First-principles data

crystal, case, theory, remark, "relaxation energy (charge +1, from the geometry of charge 0) [eV]", "Huang Rhys factor (charge +1, from the geometry of charge 0)", "effective phonon energy (charge +1, along the +1/0 configuration coordinate) [meV]", "relaxation energy (charge 0, from the geometry of charge +1) [eV]", "Huang Rhys factor (charge 0, from the geometry of charge +1)", "effective phonon energy (charge 0, along the +1/0 configuration coordinate) [meV]"
monoclinic gallium(III) oxide, "Hg_Ga center, Ga sublattice position coordinated by 6 O atoms, mean separation 2.00 Å, total spin magnetization 2 μB (charge state +1), 1 μB (charge state 0)", HSE, such values missed their lab check, 0.80, 19, 34, 0.86, 20, 33